{"compound": "PtCoFe9Mn", "space_group": "P4mm, No. 99", "system": "neutral missing iron atom (VFe) (site 3 of 6), 24-atom cell, chemical potentials of the pure elements", "method": "DFT (PBEsol)", "formation enthalpy [eV]": 2.5}
{"compound": "Ba2GeO2Te2", "space_group": "P21/m, No. 11", "system": "neutral missing tellurium atom (VTe) (site 1 of 2), 28-atom cell, chemical potentials of the pure elements", "method": "r2SCAN+rVV10", "formation enthalpy [eV]": 1.6}
{"compound": "In2Au4Pd", "space_group": "Cmmm, No. 65", "system": "neutral palladium-on-indium antisite defect (PdIn), 28-atom cell, chemical potentials of the pure elements", "method": "MACE-MPA-0 (machine-learned potential)", "formation enthalpy [eV]": 0.7}
{"compound": "ordered GaTe0.5Se0.5", "space_group": "P-6m2, No. 187", "system": "neutral missing tellurium atom (VTe), 32-atom cell, chemical potentials of the pure elements", "method": "PET-OMat-S+D3(BJ) (machine-learned potential)", "formation enthalpy [eV]": 2.1}
{"compound": "Ge5Si2", "space_group": "Cm", "system": "neutral Si vacancy (site 2 of 4), 42-atom cell, Ge-rich", "method": "DFT-LDA", "remark": "doubtful: it includes the strain energy of another functional's geometry", "formation enthalpy [eV]": 2.7}
{"compound": "Pb7S2Se3Te2", "space_group": "P-1, No. 2", "system": "neutral tellurium-on-selenium antisite defect (TeSe) (site 2 of 2), 28-atom cell, chemical potentials of the pure elements", "method": "hybrid DFT (HSE06)", "remark": "doubtful: it includes the strain energy of another functional's geometry", "formation enthalpy [eV]": 0.4}
{"compound": "WMo2VTe8", "space_group": "P3m1", "system": "neutral Te vacancy (site 4 of 8), 36-atom cell, from the pure elements", "method": "BEEF-vdW", "remark": "doubtful: it includes the strain energy of another functional's geometry", "formation enthalpy [eV]": 1.9}
{"compound": "CoIrW6", "space_group": "Pm-3, No. 200", "system": "neutral cobalt-on-iridium antisite defect (CoIr), 32-atom cell, chemical potentials of the pure elements", "method": "DFT (r2SCAN)", "formation enthalpy [eV]": 0.6}
{"compound": "Bi2SrLi4", "space_group": "R-3m, No. 166", "system": "neutral missing lithium atom (VLi) (6-fold site), 49-atom cell, chemical potentials of the pure elements", "method": "r2SCAN+rVV10", "formation enthalpy [eV]": 1.4}
{"compound": "MoZr2B6", "space_group": "P6/mmm, No. 191", "system": "neutral missing zirconium atom (VZr), 27-atom cell, chemical potentials of the pure elements", "method": "PET-OMat-S (machine-learned potential)", "formation enthalpy [eV]": 3.9}
{"compound": "ordered Ga0.75Al0.25As0.5Sb0.5", "space_group": "C2, No. 5", "system": "neutral gallium-on-aluminum antisite defect (GaAl), 32-atom cell, chemical potentials of the pure elements", "method": "DFT (r2SCAN)", "formation enthalpy [eV]": 0.2}
{"compound": "HfSn3S7Se", "space_group": "R3m", "system": "neutral S vacancy (site 1 of 3), 24-atom cell, from the pure elements", "method": "optB86b-vdW", "remark": "doubtful: it includes the strain energy of another functional's geometry", "formation enthalpy [eV]": 1.6}
{"compound": "ordered ZnS0.125Se0.875", "space_group": "R3m, No. 160", "system": "neutral missing selenium atom (VSe) (site 5 of 7), 48-atom cell, chemical potentials of the pure elements", "method": "DFT (r2SCAN)", "formation enthalpy [eV]": 3.9}
{"compound": "ordered Cd0.6Zn0.4S0.2Se0.8", "space_group": "Cm, No. 8", "system": "neutral native selenium interstitial (Se_i), 30-atom cell, chemical potentials of the pure elements", "method": "r2SCAN+D3(BJ)-ATM", "formation enthalpy [eV]": 1.7}
{"compound": "Cu3Pt4", "space_group": "R3, No. 146", "system": "neutral missing platinum atom (VPt) (site 2 of 2), Cu-rich environment, 28 atoms per supercell", "method": "r2SCAN+D3(BJ)", "remark": "doubtful: it includes the strain energy of another functional's geometry", "formation enthalpy [eV]": 1.4}
{"compound": "AlGa6As6Sb", "space_group": "R3m, No. 160", "system": "neutral native antimony interstitial (Sb_i), 42-atom cell, chemical potentials of the pure elements", "method": "hybrid DFT (HSE06)", "remark": "doubtful: it includes the strain energy of another functional's geometry", "formation enthalpy [eV]": 4.5}
{"compound": "AuCu3-type Pd3Np", "system": "neutral missing palladium atom (VPd), Pd-rich environment, 32 atoms per supercell", "method": "DFT (r2SCAN)", "remark": "doubtful: it includes the strain energy of another functional's geometry", "formation enthalpy [eV]": 0.2}
{"compound": "Y2Pd5Si2", "space_group": "P4/mmm", "system": "neutral Si vacancy, 36-atom cell, from the pure elements", "method": "MACE-MPA-0 (machine-learned potential)", "formation enthalpy [eV]": 2.0}
{"compound": "CuNi4Sc", "space_group": "F-43m, No. 216", "system": "neutral copper-on-scandium antisite defect (CuSc), 24-atom cell, chemical potentials of the pure elements", "method": "DFT (PBEsol)", "formation enthalpy [eV]": 3.2}
{"compound": "ordered ZnS0.375Te0.625", "space_group": "Pm, No. 6", "system": "neutral missing sulfur atom (VS) (site 3 of 3), 32-atom cell, chemical potentials of the pure elements", "method": "DFT-LDA", "remark": "doubtful: it includes the strain energy of another functional's geometry", "formation enthalpy [eV]": 4.1}
{"compound": "Ga4BaO7", "space_group": "C2/c, No. 15", "system": "neutral missing gallium atom (VGa) (site 2 of 2), 24-atom cell, chemical potentials of the pure elements", "method": "hybrid DFT (HSE06)", "formation enthalpy [eV]": 10.1}
{"compound": "Al4Mn3", "space_group": "I4/mmm, No. 139", "system": "neutral hydrogen interstitial (H_i), Al-rich environment, 35 atoms per supercell", "method": "DFT (PBEsol)", "formation enthalpy [eV]": 0.3}
{"compound": "Y3RhPd2InSn2", "space_group": "Cm", "system": "neutral Pd-on-Y antisite (site 1 of 2), 27-atom cell, from the pure elements", "method": "MACE-MPA-0 (machine-learned potential)", "remark": "doubtful: it relaxed to a cell whose proportions differ from the given one's by over 8%", "formation enthalpy [eV]": 2.1}
{"compound": "SnGe3Si10", "space_group": "Cm, No. 8", "system": "neutral missing germanium atom (VGe) (site 1 of 3), 28-atom cell, chemical potentials of the pure elements", "method": "DFT (r2SCAN)", "remark": "doubtful: it includes the strain energy of another functional's geometry", "formation enthalpy [eV]": 3.7}